First-principles data

BaSr5Au6 (Cmmm) by r²SCAN => absorption of a small sphere in water (400 to 700 nm) 35 μm²/μm³, absorption of a small sphere in water (700 to 1350 nm) 11 μm²/μm³
La3Co7B2 (C2/m) by r²SCAN => states at the Fermi level per eV per atom of its element (La 5d) 0.36, states at the Fermi level per eV per atom of its element (La 4f) 0.069, states at the Fermi level per eV per atom of its element (Co 3d) 0.63, states at the Fermi level per eV per atom of its element (B 2p) 0.15
CaB5O8(OH)·H2O (P21/c) by r2SCAN+rVV10 => field gradient Vzz (Ca) -1.28 ×10²¹ V/m², field gradient's asymmetry (Ca) 0.69, quadrupole coupling size (Ca) 1.26 MHz, highest NQR line (Ca) 0.257 MHz
C13H9ClFNO (Cc) by HSE => calculated band gap 4.61 eV
Sc3Co2Zn9 (Immm) by r²SCAN => magnetic moment 0.00 μB per atom
Hg2CdF6 (P42/mnm) by r2SCAN + spin-orbit coupling => valence spin splitting 0.00 meV, valence spin splitting coefficient α 0.00 eV Å, conduction spin splitting 0.00 meV, conduction spin splitting coefficient α 0.00 eV Å
NbCrNi6 (Pmm2) by r²SCAN => states at the Fermi level 0.69 per eV per atom
AuSCl (P-1) by r2SCAN+rVV10 => hole density of states mass 2.9 m_e, effective density of valence states at 300 K 1.2e+20 per cm³, distance to the next valence band 0.76 eV